First-principles data

* LaPdAl3 (I-4m2): r²SCAN ρλ figure of merit along the worst transport axis 16.4 ×10⁻¹⁶ Ω m²
* HfNV (P4/nmm): r²SCAN ρλ figure of merit along the worst transport axis 13.9 ×10⁻¹⁶ Ω m²
* Al2Rh3Zr (P4/mmm): r²SCAN ρλ figure of merit along the worst transport axis 13.3 ×10⁻¹⁶ Ω m²
* Ga2NTa4 (Pbam): r²SCAN ρλ figure of merit along the worst transport axis 38.8 ×10⁻¹⁶ Ω m²
* HfPtAu2 (Pmmn): r²SCAN ρλ figure of merit along the worst transport axis 24.3 ×10⁻¹⁶ Ω m²
* Ni6P5Zr3 (Pmmn): r²SCAN ρλ figure of merit along the worst transport axis 31.0 ×10⁻¹⁶ Ω m²
* Sc3MgC (C2/m): r²SCAN ρλ figure of merit along the worst transport axis 42.4 ×10⁻¹⁶ Ω m², spin polarisation of the current -29 %
* CaRhIr (Imma): r²SCAN ρλ figure of merit along the worst transport axis 15.3 ×10⁻¹⁶ Ω m²
* Cu2LuNaP2 (P-3m1): r²SCAN ρλ figure of merit along the worst transport axis 98.7 ×10⁻¹⁶ Ω m²
* Co2La6Pt (P-31m): r²SCAN+rVV10 ρλ figure of merit along the worst transport axis 22.0 ×10⁻¹⁶ Ω m²
* Ti2C (R-3m): r²SCAN ρλ figure of merit along the worst transport axis 18.8 ×10⁻¹⁶ Ω m²
* Fe3MnNi2O24P6 (R3): r²SCAN+U ρλ figure of merit along the worst transport axis 181 ×10⁻¹⁶ Ω m², spin polarisation of the current 36 %
* Al2Au9Ca3 (Immm): r²SCAN ρλ figure of merit along the worst transport axis 21.7 ×10⁻¹⁶ Ω m²
* Ca7Mg (I4/mmm): r²SCAN ρλ figure of merit along the worst transport axis 19.5 ×10⁻¹⁶ Ω m²
* C4SbZr6 (Cmcm): r²SCAN ρλ figure of merit along the worst transport axis 84.7 ×10⁻¹⁶ Ω m²
* TlInBi (P-6m2): r²SCAN+rVV10 ρλ figure of merit along the worst transport axis 13.2 ×10⁻¹⁶ Ω m²
* La3ScP5 (P63/mcm): r²SCAN ρλ figure of merit along the worst transport axis 50.6 ×10⁻¹⁶ Ω m²
* Ag2GaMg3Y3 (P-62m): r²SCAN ρλ figure of merit along the worst transport axis 26.5 ×10⁻¹⁶ Ω m²
* Pd4Te (P-421c): r²SCAN ρλ figure of merit along the worst transport axis 33.3 ×10⁻¹⁶ Ω m²
* B4Ca2Ir4Pt (Fmmm): r²SCAN ρλ figure of merit along the worst transport axis 98.9 ×10⁻¹⁶ Ω m²
* Al2TiV (P4/mmm): r²SCAN ρλ figure of merit along the worst transport axis 17.5 ×10⁻¹⁶ Ω m²
* B4Cr3Mn (Pmm2): r²SCAN ρλ figure of merit along the worst transport axis 34.3 ×10⁻¹⁶ Ω m²
* AgSeSn (P21/c): r²SCAN+rVV10 ρλ figure of merit along the worst transport axis 190 ×10⁻¹⁶ Ω m²
* Au2Ba5O2 (C2/m): r²SCAN+rVV10 ρλ figure of merit along the worst transport axis 45.6 ×10⁻¹⁶ Ω m²